When Cr3ZrN4 [Cmmm] (at a pressure of 3 GPa) is calculated with CHGNet 0.3.0 (machine-learned potential), the volume is 9.5 Å³ per atom. When TiNiSi2 [P4/mmm] is calculated with PBEsol, the volume is 12.5 Å³ per atom. We ran PBE on Na6SiTe [P-6m2] and found that its volume is 29.3 Å³ per atom. We ran LAK on Ag6AuPd [P4/mmm] (biaxial ε∥ = -1.6%, (001) plane) and found that its volume is 18.6 Å³ per atom. When Sn2GeSi3N8 [Pm] (uniaxially strained by +1.2% along [001]) is calculated with r²SCAN, the volume is 12.5 Å³ per atom. When La4N2O3 [P-6m2] (at 4.5 GPa) is calculated with PBE, the volume is 17.7 Å³ per atom. When WVSi4 [C2/m] is calculated with r²SCAN, the volume is 13.0 Å³ per atom. When PbSi3C2Ge2 [P3m1] is calculated with GFN1-xTB (tight binding), the volume is 17.3 Å³ per atom.